We ran HSE06 on r²SCAN geometries on a Ga atom (with a share of the trapped electrons; neighbours O at 1.85, 1.88 and 1.89 Å; nearest metal Zn at 2.48 Å; 1.71 Å from the defect) at an O vacancy (charge 0; the missing O was bonded to 1 Ga and 2 Zn; nearest metals Zn at 1.6 Å, Ga at 1.7 Å, Zn at 1.8 Å, Zn at 2.7 Å and Zn at 3.3 Å) in InGaZnO$_4$ with an amorphous structure (remark: such values missed their lab check; a learned potential made the glass; the sign means little, as η is near 1) and found that its quadrupole coupling C_Q of ⁷¹Ga is -12.9 MHz and its field-gradient asymmetry η is 0.86.